transition-state theory on r²SCAN+rVV10 predicts that the reaction TiCl4 → TiCl4* (between the inhibitors) at a full inhibitor layer of bis(dimethylamino)dimethylsilane (bound by SiMe2(NMe2)2 → SiC6H17N2* + ½ H2; 1.9 per nm²) on clean (0001) facet of Ru (lateral cell area 1.57 nm², under 10 Pa of gas) (remark: not checked against measurements; from a constrained structure, not a true saddle; the adsorbed precursor is ionized, so this holds only at about one per cell; the inhibitors move aside, over an unknown barrier; the top may be a constrained point on the way into the layer; with estimated vibrations) has a Arrhenius activation energy of the reaction from the adsorbed state (250 °C) of 0.02 eV, a log10 of the prefactor of the reaction from the adsorbed state in s⁻¹ (250 °C) of 12.1 and a log10 of the rate constant of the reaction from the adsorbed state in s⁻¹ (250 °C) of 11.9.
transition-state theory on optB88-vdW//r²SCAN+rVV10 gives the reaction MoCl5 → MoCl3* + Cl* + Cl* (in which further bonds part too) on bare tetragonal W2N(001), of the β-Mo2N type (1.46 nm² cell, gas at 10 Pa) (remark: r2SCAN+rVV10 missed its lab check on sticking probabilities; its electronic state is in doubt; the slab has a lower form) a Arrhenius activation energy of the reaction from the adsorbed state (250 °C) of 0.38 eV, a log10 of the rate constant of the reaction from the adsorbed state in s⁻¹ (250 °C) of 9.4 and a log10 of the forward rate per site in s⁻¹, ignoring the reverse reaction (250 °C) of 4.1.